Computed values

formula, system, method, remark, result
the aqueous equilibrium [Mg(H2O)6]²⁺ + C6H5O7³⁻ ⇌ [Mg(C6H5O7)(H2O)3]⁻ + 3 H2O, "ligand, in any protonation state: citrate", r2SCAN-D4/SMD//B3LYP-D4 with 12 explicit outer waters, the same calculation in ωB97M-V/SMD missed its lab check; the method's mean absolute error on like measurements is 1.9 log units, decadic logarithm of the complexation constant at 25 °C 12.9
"Si(100)-(2×1), with one H on each dimer atom", "etch step (*Si)2Si(OH)2 + HF(g) → (*Si)SiF(OH)2 + *SiH (HF breaking the Si-Si back bond; once the site has reacted with 1 H2O), 1.18 nm² cell", RPBE//r2SCAN+rVV10, r2SCAN+rVV10 missed its lab check on barriers, activation barrier relative to the adsorbed state 1.48 eV; transition-state energy relative to the separated reactants 1.41 eV; reverse reaction barrier 2.18 eV
single silicon atom adsorbed on the calcium-terminated (010) face of CaSi in the CrB structure, "unreconstructed surface, lowest-energy termination", PBEsol, the same calculation in r2SCAN missed its lab check on pure metals' adatoms, "migration barrier along [001] 1.10 eV; diffusion activation energy Q = E_f + Em along [001], stoichiometric crystal at 300 °C 1.70 eV; energy barrier to migration at right angles to [001] 1.35 eV; effective diffusion barrier across [001], formation energy plus migration barrier, stoichiometric crystal at 300 °C 1.95 eV"
gas-phase reaction CoCp(CO)(NCMe) → CoCp(NCMe) + CO, NCMe: acetonitrile, ωB97M(2)//PBE0-D3(BJ), this method missed its lab check; far from the other functionals; a ground state's spin is unsure, BDE at 298 K 256.1 kJ mol⁻¹
gas-phase reaction MgCp2 + HF → MgCpF + CpH, -, r2SCAN-D4//PBE0-D3(BJ), not checked against measurements; the saddle lies below the separated products; the reactants first form a complex; the barrier from the reactants' complex may be much higher, "ΔH‡ (298 K), one step, relative to separated reactants -42.6 kJ mol⁻¹"
O vacancy occupied by two H in amorphous Ga-Zn oxide with Ga:Zn = 1:2, mean of the values at the individual sites, DD-PBE0 + transition-state theory with r2SCAN prefactors, a learned potential made the glass; not checked against measurements, "log10 of the hop rate (s⁻¹) for the lowest-barrier H jump between metal atoms, charge state 0, 100 °C 4.7; log10 of the hop rate (s⁻¹) for the lowest-barrier H jump between metal atoms, charge state 0, 250 °C 7.1; log10 of the hop rate (s⁻¹) for the lowest-barrier H jump between metal atoms, charge state 0, 400 °C 8.5"
amorphous Ga-Zn oxide (Ga:Zn = 1:5), "O atom (bonded to 1 Ga and 3 Zn at 1.92 to 2.15 Å), defect-free, quenched sample 1", r²SCAN, such values missed their lab check; a learned potential made the glass, ¹⁷O C_Q -2.31 MHz; asymmetry parameter of the nuclear quadrupole interaction 0.12
a-HfO2 (6.7 OH/nm²), "2,2,6,6-tetramethyl-3,5-heptanedione (enol) adsorbed, 2.39 nm² periodic slab model", transition-state theory on ωB97M-V//r2SCAN+rVV10, not checked against measurements; one patch of a glass that a learned potential made, activation energy of non-dissociative desorption at 250 °C (Arrhenius) 1.69 eV; common logarithm of k_des in s⁻¹ for the molecularly adsorbed species leaving intact at 150 °C -1.2; common logarithm of k_des in s⁻¹ for the molecularly adsorbed species leaving intact at 250 °C 2.6; common logarithm of k_des in s⁻¹ for the molecularly adsorbed species leaving intact at 350 °C 5.2; common logarithm of k_des in s⁻¹ for the molecularly adsorbed species leaving intact at 450 °C 7.1